Simulation summary

sapphire (Al2O3), O vacancy defect complexed with a C-on-O substitution, in the lowest form on its migration path / DFT-HSE06 (remark: a rival form or path lies close; not checked against measurements) / defect relaxation volume for q = 0: 8.1 Å3
B1 MgO, O vacancy defect complexed with a F-on-O substitution, in the lowest form on its migration path / DFT-PBEsol (remark: a rival form or path lies close; not checked against measurements) / relaxation volume in charge state +1 with the Fermi level at the valence band maximum: 4.9 Å3 / defect relaxation volume in charge state +1 at EF = E_CBM: 14.6 Å3